Relaxed structures from a DFT study of the etch step (*N)2Si(OH)2 + HF(g) → (*N)SiF(OH)2 + *NH (HF breaking the Si-N back bond; once the site has reacted with 1 H2O; the site also has a dative bond to *NH2) on β-Si3N4(0001) with 6.0 NH2 and 6.0 NH per nm²

They can include metastable forms, forms that only their symmetry keeps from distorting, and reference structures, such as a clean host or a free molecule. Many lattices were held, and may come from another functional. Learned potentials proposed many of the starting structures, and made any amorphous part.

A slab (1 F, 47 H, 68 N, 2 O and 45 Si atoms), relaxed in r2SCAN+rVV10 with the first 60 atoms held:
163
Lattice="13.1581 0 0 -6.5791 11.3953 0 0 0 25" pbc="T T F"
H 10.907 0.976 6
H 6.859 1.361 6
H 1.971 1.461 6
H 4.328 4.775 6
H 0.28 5.159 6
H 8.55 5.26 6
H -2.251 8.573 6
H 6.859 8.958 6
H 1.971 9.058 6
H 4.546 1.866 6.36
H -0.657 2.727 6.36
H 9.269 3.005 6.359
H -2.033 5.664 6.36
H 5.922 6.525 6.36
H 2.689 6.803 6.359
H 4.546 9.463 6.36
H -0.657 10.323 6.36
H -3.89 10.602 6.359
N 8.772 0 7.197
Si 10.487 0.212 7.197
Si 7.731 1.379 7.197
Si 1.52 2.207 7.197
N -0.203 2.392 7.197
N 4.609 2.426 7.197
N 8.752 2.779 7.197
N 2.193 3.798 7.197
Si 3.908 4.011 7.197
Si 1.152 5.177 7.197
Si 8.099 6.006 7.197
N -1.97 6.225 7.197
N 6.376 6.191 7.197
N 2.173 6.577 7.197
N -4.386 7.597 7.197
Si -2.672 7.809 7.197
Si 7.731 8.975 7.197
Si 1.52 9.804 7.197
N -0.203 9.989 7.197
N 4.609 10.023 7.197
N -4.406 10.375 7.197
N 4.386 0 8.649
N 10.985 1.02 8.649
N 1.97 1.372 8.649
N 6.783 1.406 8.649
Si 5.059 1.591 8.649
Si -1.152 2.42 8.649
Si 9.251 3.586 8.649
N -2.193 3.799 8.649
N 4.406 4.818 8.649
N 0.203 5.205 8.649
N 8.549 5.171 8.649
Si -1.52 5.389 8.649
Si 5.427 6.218 8.649
Si 2.672 7.384 8.649
N 4.386 7.597 8.649
N -2.173 8.617 8.649
N 1.97 8.969 8.649
N 6.782 9.003 8.649
Si 5.059 9.188 8.649
Si -1.152 10.017 8.649
Si -3.908 11.183 8.649
N 8.766 0.002 10.128
Si 10.486 0.2 10.097
Si 7.734 1.395 10.103
Si 1.504 2.214 10.092
N -0.221 2.404 10.09
N 4.631 2.422 10.094
N 8.761 2.794 10.096
Si 3.917 4 10.116
Si 1.159 5.192 10.121
Si 8.086 6.003 10.099
N -1.937 6.213 10.101
N 6.36 6.179 10.089
N 2.178 6.595 10.095
N -4.379 7.588 10.132
Si -2.658 7.795 10.105
Si 7.746 8.98 10.098
Si 1.505 9.807 10.098
N -0.217 9.986 10.094
N 4.619 10.015 10.09
N -4.38 10.367 10.088
N 2.195 3.805 10.175
N 2.005 1.334 11.447
N 10.974 1.004 11.549
Si -1.171 2.405 11.541
Si 5.418 6.217 11.548
Si 2.686 7.416 11.541
Si 5.093 9.196 11.549
Si -3.894 11.175 11.547
N 6.79 1.432 11.559
Si 5.066 1.584 11.552
Si 9.25 3.605 11.554
N -2.187 3.801 11.649
N 4.401 4.805 11.584
N 0.241 5.212 11.611
N 8.54 5.177 11.552
Si -1.493 5.382 11.565
N 4.399 7.611 11.627
N -2.157 8.597 11.558
N 1.958 8.979 11.553
N 6.808 9.022 11.552
Si -1.15 10 11.561
N -2.175 11.385 11.662
H 2.171 1.942 12.242
N -0.189 2.413 12.931
N 4.503 2.449 12.922
N 8.756 2.73 12.938
N -2.055 6.243 12.932
N 6.451 6.273 12.897
N 2.247 6.522 12.923
N -0.143 10.005 12.942
N 4.58 10.063 12.93
N -4.427 10.354 12.941
Si 10.476 0.228 13.019
Si 7.721 1.37 13.017
Si 8.13 6.033 13.002
Si -2.681 7.842 13.025
Si 7.728 8.983 13.026
Si 1.55 9.809 13.017
H 0.338 1.565 13.106
Si 3.971 4.069 13.098
Si 1.174 5.206 13.085
N 8.769 0.008 13.178
N -4.378 7.619 13.185
H 4.204 1.8 13.642
H 9.51 2.692 13.624
N 2.27 3.934 13.588
H -2.537 5.615 13.581
H 3.029 6.478 13.577
H 6.1 6.935 13.591
H 4.197 9.429 13.631
H -0.496 10.674 13.627
H -3.783 10.453 13.72
H -0.699 2.687 13.758
H -0.681 6 14.233
N 6.715 1.312 14.423
N 4.601 4.958 14.425
H 5.592 5.151 14.434
N 8.669 5.188 14.411
N -2.207 8.708 14.437
N 6.725 8.891 14.432
N 2.131 8.98 14.416
N 10.878 1.088 14.471
F 2.056 1.373 14.541
H 8.361 4.232 14.532
N 0.134 5.434 14.479
H 1.862 8.014 14.534
H 6.09 2.089 14.594
H -1.225 8.903 14.574
H 6.095 9.665 14.595
H 11.83 1.169 14.799
Si 1.923 2.926 14.924
H 10.276 0.839 15.246
H 0.648 5.91 15.216
H 7.2 1.048 15.271
H 0.074 3.953 15.321
H 4.266 4.633 15.323
H 8.604 5.713 15.273
H -2.653 8.402 15.291
H 7.234 8.66 15.275
H 2.072 9.497 15.283
O 0.485 3.094 15.645
O 3.119 3.121 16.048
H 2.924 2.716 16.897

A slab (1 F, 47 H, 68 N, 2 O and 45 Si atoms), relaxed in r2SCAN+rVV10 with the first 60 atoms held:
163
Lattice="13.1581 0 0 -6.5791 11.3953 0 0 0 25" pbc="T T F"
H 10.907 0.976 6
H 6.859 1.361 6
H 1.971 1.461 6
H 4.328 4.775 6
H 0.28 5.159 6
H 8.55 5.26 6
H -2.251 8.573 6
H 6.859 8.958 6
H 1.971 9.058 6
H 4.546 1.866 6.36
H -0.657 2.727 6.36
H 9.269 3.005 6.359
H -2.033 5.664 6.36
H 5.922 6.525 6.36
H 2.689 6.803 6.359
H 4.546 9.463 6.36
H -0.657 10.323 6.36
H -3.89 10.602 6.359
N 8.772 0 7.197
Si 10.487 0.212 7.197
Si 7.731 1.379 7.197
Si 1.52 2.207 7.197
N -0.203 2.392 7.197
N 4.609 2.426 7.197
N 8.752 2.779 7.197
N 2.193 3.798 7.197
Si 3.908 4.011 7.197
Si 1.152 5.177 7.197
Si 8.099 6.006 7.197
N -1.97 6.225 7.197
N 6.376 6.191 7.197
N 2.173 6.577 7.197
N -4.386 7.597 7.197
Si -2.672 7.809 7.197
Si 7.731 8.975 7.197
Si 1.52 9.804 7.197
N -0.203 9.989 7.197
N 4.609 10.023 7.197
N -4.406 10.375 7.197
N 4.386 0 8.649
N 10.985 1.02 8.649
N 1.97 1.372 8.649
N 6.783 1.406 8.649
Si 5.059 1.591 8.649
Si -1.152 2.42 8.649
Si 9.251 3.586 8.649
N -2.193 3.799 8.649
N 4.406 4.818 8.649
N 0.203 5.205 8.649
N 8.549 5.171 8.649
Si -1.52 5.389 8.649
Si 5.427 6.218 8.649
Si 2.672 7.384 8.649
N 4.386 7.597 8.649
N -2.173 8.617 8.649
N 1.97 8.969 8.649
N 6.782 9.003 8.649
Si 5.059 9.188 8.649
Si -1.152 10.017 8.649
Si -3.908 11.183 8.649
N 8.766 0.002 10.127
Si 10.485 0.199 10.096
Si 7.737 1.395 10.102
Si 1.5 2.214 10.091
N -0.224 2.399 10.091
N 4.631 2.421 10.092
N 8.76 2.798 10.099
Si 3.917 4 10.114
Si 1.158 5.188 10.124
Si 8.083 6.004 10.1
N -1.935 6.215 10.103
N 6.358 6.182 10.092
N 2.179 6.59 10.091
N 8.774 7.591 10.132
Si -2.66 7.794 10.102
Si 7.743 8.983 10.1
Si 1.508 9.804 10.1
N -0.215 9.986 10.091
N 4.618 10.014 10.091
N -4.38 10.369 10.091
N 2.196 3.798 10.169
N 1.99 1.331 11.456
Si -1.181 2.409 11.537
Si 2.679 7.401 11.544
Si -3.881 11.183 11.539
N 10.971 1.002 11.55
N 6.795 1.43 11.557
Si 5.075 1.593 11.553
Si 9.248 3.612 11.559
N 4.398 4.803 11.58
N 0.246 5.195 11.606
N 8.538 5.186 11.556
Si -1.478 5.385 11.569
Si 5.414 6.214 11.553
N 4.396 7.609 11.629
N -2.172 8.614 11.551
N 1.958 8.973 11.552
N 6.807 9.053 11.56
Si 5.083 9.194 11.551
Si -1.146 10.004 11.555
N -2.189 3.807 11.652
N -2.17 11.391 11.658
H 2.19 1.971 12.22
N -0.209 2.397 12.94
N 4.518 2.456 12.92
N 8.753 2.73 12.94
N -2.047 6.262 12.921
N 6.45 6.278 12.9
N 2.225 6.5 12.908
N -0.148 10.004 12.938
N 4.57 10.058 12.935
Si 10.465 0.224 13.017
Si 7.72 1.367 13.018
Si 8.133 6.052 13.003
Si -2.676 7.843 13.015
Si 7.721 9.006 13.033
Si 1.544 9.796 13.02
N -4.41 10.404 12.992
H 0.251 1.51 13.107
Si 3.949 4.066 13.092
Si 1.155 5.187 13.12
N 8.763 0 13.179
N -4.379 7.648 13.179
H 4.184 1.803 13.626
H 9.498 2.708 13.635
N 2.243 3.871 13.555
H -2.448 5.637 13.621
H 2.952 6.523 13.623
H 6.089 6.926 13.6
H 4.163 9.42 13.621
H -3.611 10.25 13.617
H -0.492 10.683 13.619
H -0.75 2.673 13.748
H 1.992 0.56 14.04
N 6.717 1.304 14.422
N 4.558 4.961 14.42
N 8.672 5.212 14.415
H -0.526 6.164 14.37
N -2.23 8.745 14.417
N 6.721 8.919 14.435
N 2.108 8.958 14.419
N 10.871 1.077 14.477
H 8.346 4.262 14.534
H 5.549 5.148 14.46
N 0.218 5.494 14.518
H 6.078 2.07 14.592
H 1.779 8.013 14.578
H -1.25 8.945 14.564
H 6.044 9.655 14.576
O 2.313 1.241 14.674
H 11.824 1.114 14.812
Si 1.969 2.812 14.865
H -0.107 4.743 15.106
H 10.263 0.816 15.244
H 7.203 1.039 15.269
H 4.175 4.692 15.318
H 8.589 5.739 15.275
H -2.68 8.445 15.272
H 7.224 8.718 15.29
H 2.082 9.497 15.275
F 0.491 2.874 15.502
O 2.944 3.263 16.111
H 2.97 2.634 16.837

A slab (1 F, 47 H, 68 N, 2 O and 45 Si atoms), relaxed in r2SCAN+rVV10 with the first 60 atoms held:
163
Lattice="13.1581 0 0 -6.5791 11.3953 0 0 0 25" pbc="T T F"
H 10.907 0.976 6
H 6.859 1.361 6
H 1.971 1.461 6
H 4.328 4.775 6
H 0.28 5.159 6
H 8.55 5.26 6
H -2.251 8.573 6
H 6.859 8.958 6
H 1.971 9.058 6
H 4.546 1.866 6.36
H -0.657 2.727 6.36
H 9.269 3.005 6.359
H -2.033 5.664 6.36
H 5.922 6.525 6.36
H 2.689 6.803 6.359
H 4.546 9.463 6.36
H -0.657 10.323 6.36
H -3.89 10.602 6.359
N 8.772 0 7.197
Si 10.487 0.212 7.197
Si 7.731 1.379 7.197
Si 1.52 2.207 7.197
N -0.203 2.392 7.197
N 4.609 2.426 7.197
N 8.752 2.779 7.197
N 2.193 3.798 7.197
Si 3.908 4.011 7.197
Si 1.152 5.177 7.197
Si 8.099 6.006 7.197
N -1.97 6.225 7.197
N 6.376 6.191 7.197
N 2.173 6.577 7.197
N -4.386 7.597 7.197
Si -2.672 7.809 7.197
Si 7.731 8.975 7.197
Si 1.52 9.804 7.197
N -0.203 9.989 7.197
N 4.609 10.023 7.197
N -4.406 10.375 7.197
N 4.386 0 8.649
N 10.985 1.02 8.649
N 1.97 1.372 8.649
N 6.783 1.406 8.649
Si 5.059 1.591 8.649
Si -1.152 2.42 8.649
Si 9.251 3.586 8.649
N -2.193 3.799 8.649
N 4.406 4.818 8.649
N 0.203 5.205 8.649
N 8.549 5.171 8.649
Si -1.52 5.389 8.649
Si 5.427 6.218 8.649
Si 2.672 7.384 8.649
N 4.386 7.597 8.649
N -2.173 8.617 8.649
N 1.97 8.969 8.649
N 6.782 9.003 8.649
Si 5.059 9.188 8.649
Si -1.152 10.017 8.649
Si -3.908 11.183 8.649
Si 10.506 0.195 10.106
Si 7.75 1.374 10.09
N -0.22 2.401 10.092
N 4.629 2.424 10.085
N 8.759 2.785 10.088
N 2.189 3.779 10.132
Si 3.904 3.999 10.1
Si 1.159 5.168 10.099
Si 8.081 6.011 10.1
N -1.953 6.223 10.088
N 6.354 6.189 10.103
N 2.17 6.581 10.087
N -4.385 7.598 10.127
Si -2.661 7.806 10.107
Si 7.746 8.989 10.086
Si 1.504 9.797 10.103
N -0.218 9.985 10.096
N 4.628 10.008 10.1
N -4.393 10.388 10.095
N 2.211 11.383 10.129
Si 1.51 2.184 10.157
N 6.824 1.385 11.537
Si 5.113 1.61 11.54
Si -1.212 2.448 11.492
Si 9.218 3.613 11.542
Si -1.501 5.404 11.545
Si 2.658 7.377 11.55
N 6.79 8.985 11.54
Si 5.071 9.165 11.549
N 4.402 0.027 11.629
N 11.022 0.992 11.579
N 1.897 1.347 11.634
N 10.931 3.827 11.602
N 4.343 4.826 11.552
N 0.218 5.177 11.558
N 8.516 5.183 11.553
Si 5.39 6.192 11.553
N 4.373 7.592 11.643
N -2.17 8.599 11.563
N 1.948 8.956 11.556
Si -1.173 10.011 11.558
Si -3.896 11.213 11.555
N 4.743 2.54 12.902
N -0.249 2.591 12.948
N 8.749 2.719 12.922
N 6.404 6.195 12.933
N -2.003 6.263 12.925
N 2.19 6.469 12.925
Si 7.785 8.93 12.934
N -0.166 10.009 12.943
N -4.359 10.264 12.881
Si 10.475 0.197 13.036
Si 7.728 1.349 13.009
Si 3.865 3.984 13.011
Si 1.179 5.094 13.016
Si 8.096 5.982 13.032
Si 1.523 9.792 13.012
N 4.583 10.017 12.962
Si -2.676 7.828 13.052
N 2.156 3.684 13.222
N 8.764 7.563 13.175
N 2.197 11.377 13.158
Si 1.571 1.963 13.303
H -0.395 3.524 13.363
H 4.318 1.902 13.598
H -0.779 2.035 13.625
H 9.456 2.788 13.648
H -2.349 5.631 13.645
H 2.929 6.482 13.626
H 4.057 9.39 13.58
H -0.5 10.692 13.625
H 5.859 6.298 13.781
H -3.897 10.491 13.754
O 2.935 1.432 14.24
O 0.604 0.955 14.327
H 6.05 9.776 14.266
N 6.765 1.262 14.433
N 0.141 5.08 14.398
N 8.619 5.164 14.45
N 2.11 8.95 14.405
N 10.944 1.024 14.473
N 4.324 4.872 14.454
H 1.763 8.01 14.549
N -2.22 8.533 14.538
N 6.873 9.189 14.478
H 6.067 1.966 14.621
H -0.475 5.862 14.569
H -1.29 8.919 14.612
H 8.275 4.243 14.671
H 5.272 4.678 14.759
H 1.105 0.334 14.89
H 2.763 0.738 14.893
H 11.876 0.866 14.852
H 6.557 8.341 14.94
H -2.888 9.078 15.074
H -5.55 9.751 15.123
H 10.247 1.105 15.198
H 3.7 4.636 15.219
H 0.539 4.707 15.248
H 7.206 0.913 15.271
H 8.79 5.731 15.268
H 2.066 9.484 15.264
F -4.551 10.53 15.66
